Compound  Space group  lab value  Functional  Result
Rb3W2Cl9  P63/mmc  -  r2SCAN+U+rVV10 shifted to the HSE06 gap  RI (long-wavelength limit) 1.92; high-frequency dielectric constant ε_∞ 3.67; n(589 nm) 1.98; birefringence in the long-wavelength limit 0.071; refractive-index anisotropy at 589 nm 0.110; Abbe no. 16
Ca1 Cu1 Sc1 Se3  Cmcm  -  r2SCAN shifted to the HSE06 gap  RI (long-wavelength limit) 2.78; high-frequency dielectric constant ε_∞ 7.70; n(589 nm) 3.14; birefringence in the long-wavelength limit 0.113; refractive-index anisotropy at 589 nm 0.094; direct absorption edge (α = 1 μm⁻¹) 1.80 eV
Cs4 O12 Pu3 Rb1  I4/mmm  -  r2SCAN shifted to the HSE06 gap  RI (long-wavelength limit) 2.18; high-frequency dielectric constant ε_∞ 4.74; n(589 nm) 2.57; birefringence in the long-wavelength limit 0.133; refractive-index anisotropy at 589 nm 0.599; direct absorption edge (α = 1 μm⁻¹) 2.21 eV
K3Mg2PaSe6  C2/m  -  r2SCAN+rVV10 shifted to the HSE06 gap  RI (long-wavelength limit) 2.25; high-frequency dielectric constant ε_∞ 5.06; n(589 nm) 2.39; birefringence in the long-wavelength limit 0.114; refractive-index anisotropy at 589 nm 0.165; Abbe no. 11
Li1 O4 Os1 Rb1  I-4  -  r2SCAN shifted to the HSE06 gap  RI (long-wavelength limit) 1.83; high-frequency dielectric constant ε_∞ 3.34; n(589 nm) 1.93; birefringence in the long-wavelength limit 0.225; refractive-index anisotropy at 589 nm 0.257; direct absorption edge (α = 1 μm⁻¹) 2.58 eV
TlPbAlF6  Imma  -  r2SCAN shifted to the HSE06 gap  RI (long-wavelength limit) 1.66; high-frequency dielectric constant ε_∞ 2.77; n(589 nm) 1.69; birefringence in the long-wavelength limit 0.007; refractive-index anisotropy at 589 nm 0.008; Abbe no. 39
InCmCl6  C2  -  r2SCAN+rVV10 shifted to the HSE06 gap  RI (long-wavelength limit) 1.80; high-frequency dielectric constant ε_∞ 3.24; n(589 nm) 1.83; birefringence in the long-wavelength limit 0.036; refractive-index anisotropy at 589 nm 0.040; Abbe no. 34
Cr1 O6 U1 Y1  P-31c  -  r2SCAN+U shifted to the HSE06 gap  RI (long-wavelength limit) 2.10; high-frequency dielectric constant ε_∞ 4.43; n(589 nm) 2.17; birefringence in the long-wavelength limit 0.169; refractive-index anisotropy at 589 nm 0.190; Abbe no. 24
C6H12CaMnO12  C2/c  -  r2SCAN+U+rVV10 shifted to the HSE06 gap  RI (long-wavelength limit) 1.59; high-frequency dielectric constant ε_∞ 2.53; n(589 nm) 1.61; birefringence in the long-wavelength limit 0.163; refractive-index anisotropy at 589 nm 0.173; Abbe no. 57
Ba3P2S8  R-3m  -  r2SCAN+rVV10 shifted to the HSE06 gap  RI (long-wavelength limit) 2.28; high-frequency dielectric constant ε_∞ 5.22; n(589 nm) 2.39; birefringence in the long-wavelength limit 0.027; refractive-index anisotropy at 589 nm 0.037; direct absorption edge (α = 1 μm⁻¹) 3.19 eV
CsTlSeO3  P-3m1  -  r2SCAN shifted to the HSE06 gap  RI (long-wavelength limit) 1.91; high-frequency dielectric constant ε_∞ 3.66; n(589 nm) 1.97; birefringence in the long-wavelength limit 0.083; refractive-index anisotropy at 589 nm 0.091; Abbe no. 21
LiInTeS4  Imma  -  r2SCAN shifted to the HSE06 gap  RI (long-wavelength limit) 3.03; high-frequency dielectric constant ε_∞ 9.17; n(589 nm) 3.67; birefringence in the long-wavelength limit 0.184; refractive-index anisotropy at 589 nm 0.405; direct absorption edge (α = 1 μm⁻¹) 1.84 eV
Ga1 Mg2 O6 Sb1  R3  -  r2SCAN shifted to the HSE06 gap  RI (long-wavelength limit) 1.86; high-frequency dielectric constant ε_∞ 3.45; n(589 nm) 1.89; birefringence in the long-wavelength limit 0.011; refractive-index anisotropy at 589 nm 0.010; Abbe no. 41
F4 Pd1 Zn1  I-4  -  r2SCAN shifted to the HSE06 gap  RI (long-wavelength limit) 1.68; high-frequency dielectric constant ε_∞ 2.83; n(589 nm) 1.71; birefringence in the long-wavelength limit 0.105; refractive-index anisotropy at 589 nm 0.119; Abbe no. 28
Ra2CdO2Cl2  C2/m  -  r2SCAN+rVV10 shifted to the HSE06 gap  RI (long-wavelength limit) 1.85; high-frequency dielectric constant ε_∞ 3.41; n(589 nm) 1.88; birefringence in the long-wavelength limit 0.020; refractive-index anisotropy at 589 nm 0.021; Abbe no. 37
Hf1 O4 Sr2  Pbam  -  r2SCAN shifted to the HSE06 gap  RI (long-wavelength limit) 1.89; high-frequency dielectric constant ε_∞ 3.59; n(589 nm) 1.92; birefringence in the long-wavelength limit 0.044; refractive-index anisotropy at 589 nm 0.048; Abbe no. 44
In1 Se3 Y1  P21/m  -  r2SCAN+rVV10 shifted to the HSE06 gap  RI (long-wavelength limit) 2.50; high-frequency dielectric constant ε_∞ 6.24; n(589 nm) 2.74; birefringence in the long-wavelength limit 0.143; refractive-index anisotropy at 589 nm 0.289; direct absorption edge (α = 1 μm⁻¹) 2.28 eV
Cu(C4H4N2)(SCN)  P21  -  r2SCAN+rVV10 shifted to the HSE06 gap  RI (long-wavelength limit) 1.99; high-frequency dielectric constant ε_∞ 3.96; n(589 nm) 2.09; birefringence in the long-wavelength limit 0.533; refractive-index anisotropy at 589 nm 0.610; direct absorption edge (α = 1 μm⁻¹) 2.54 eV
C9H20Cl4N4O2Si  P21  -  r2SCAN+rVV10 shifted to the HSE06 gap  RI (long-wavelength limit) 1.64; high-frequency dielectric constant ε_∞ 2.68; n(589 nm) 1.66; birefringence in the long-wavelength limit 0.067; refractive-index anisotropy at 589 nm 0.071; Abbe no. 52
Mn1 O3 Si1  C2/c  Mn1 O3 Si1 (rhodonite, P-1): refractive index 1.72 (single crystal, at 589 nm, mean of the principal indices), size of the birefringence 0.01  r2SCAN+U shifted to the HSE06 gap  RI (long-wavelength limit) 1.71; high-frequency dielectric constant ε_∞ 2.93; n(589 nm) 1.73; birefringence in the long-wavelength limit 0.028; refractive-index anisotropy at 589 nm 0.029; Abbe no. 56
As2 Cr1 Cs1 O7  P21/c  -  r2SCAN+U shifted to the HSE06 gap  RI (long-wavelength limit) 1.76; high-frequency dielectric constant ε_∞ 3.09; n(589 nm) 1.78; birefringence in the long-wavelength limit 0.027; refractive-index anisotropy at 589 nm 0.029; Abbe no. 42
Cl9 K3 Mn2 Sn1  P-3m1  -  r2SCAN+U+rVV10 shifted to the HSE06 gap  RI (long-wavelength limit) 1.82; high-frequency dielectric constant ε_∞ 3.31; n(589 nm) 1.87; birefringence in the long-wavelength limit 0.028; refractive-index anisotropy at 589 nm 0.029; Abbe no. 20
Cd2 F5 Rb1  Immm  -  r2SCAN shifted to the HSE06 gap  RI (long-wavelength limit) 1.54; high-frequency dielectric constant ε_∞ 2.38; n(589 nm) 1.56; birefringence in the long-wavelength limit 0.005; refractive-index anisotropy at 589 nm 0.005; Abbe no. 71
H2 In1 Rb1  Pnma  -  r2SCAN shifted to the HSE06 gap  RI (long-wavelength limit) 2.33; high-frequency dielectric constant ε_∞ 5.41; birefringence in the long-wavelength limit 0.859; refractive-index anisotropy at 589 nm 4.372; direct absorption edge (α = 1 μm⁻¹) 2.01 eV; calculated E_onset − E_g 0.01 eV